DFT-r2SCAN predicts that Ti₁₂HfIn₃ (#44) has a d_max from Hf to its first coordination shell of 2.980 Å. DFT-PBEsol predicts that lapieite (CuNiSbS₃) (remark: doubtful: the gap is so narrow that the bands may be inverted) has an electron band mass of 0.39 m0. DFT-PBEsol gives VAu₂Ag₆ (#12) (remark: not the ground state) a mean distance d_avg of the 12 nearest atoms from the V site of 2.842 Å. DFT-HSE06 predicts that Sr₃Mg₃In₂Ga (#189) has an incompressibility of 32 GPa. DFT-r2SCAN predicts that In₃Ga₂Sb₅ (#5) has a mean distance d_avg of the 4 nearest atoms from the Sb site of 2.767 Å. DFT-r2SCAN predicts that Hg3WN4 (I-42m) (+1% uniaxial strain along [001]) has an energy relative to the unstrained structure of 0.285 meV per atom and a uniaxial stress (+ tensile, − compressive) of 0.605 GPa. DFT-r2SCAN predicts that HoFe₃Cu₂ (#191) has a formation enthalpy of 0.0 eV atom⁻¹. MACE-MPA-0 (machine-learned potential) predicts that In₃GaNAs₃ (#160) has a softest optical mode frequency at q = 0 (negative if unstable) of 32.83 cm^-1. DFT-r2SCAN predicts that Mg2Ag3Cd3 (P-6m2) has a unit-cell parameter a of 6.038 Å, a c lattice constant of 4.793 Å, a D_calc of 7.784 g cm⁻³, a ⟨dNN⟩ of 2.959 Å, a shortest bond length from Mg to its first coordination sphere of 2.951 Å and a d_max from Mg to its first coordination shell of 3.019 Å. DFT-r2SCAN predicts that Ba₂LaAcO₄Cl₂ (#38) has a D_calc of 5.453 g cm⁻³, a ⟨dNN⟩ of 2.622 Å, a unit-cell parameter a of 5.937 Å, a cell parameter along the b axis of 5.937 Å, a c lattice constant of 13.40 Å and a mean distance d_avg of the 22 nearest atoms from the Cl site of 3.942 Å. DFT-HSE06 predicts that Mg₃RuPd₂InGa₂ (#38) has an atomic volume of 17 Å³/atom. HSE06+D3(BJ) predicts that C₁₀H₂₄Cu₂N₄O₈ (#2) (remark: not the ground state; doubtful) has a harmonic average of the effective mass of holes over crystal directions of 2.902 m0. revTPSS predicts that Ag₆GeSO₈ (#141) (biaxially strained by +1% in the (001) plane) has a calculated electronic band gap of 0.0 eV. mTASK predicts that Zr₅CdPb₃ (#193) (biaxially strained by -1% in the (0001) plane) has a density of states within about 0.4 eV of the Fermi energy of 0.652 states/eV per atom. DFT (LDA) predicts that Hf₃Zr₃Ge₂Si (#189) (remark: doubtful: it includes the strain energy of another functional's geometry) has a formation enthalpy of -0.7 eV atom⁻¹. DFT-r2SCAN gives Ca2LuSbO6 (C2/m) a formation enthalpy of -3.0 eV atom⁻¹.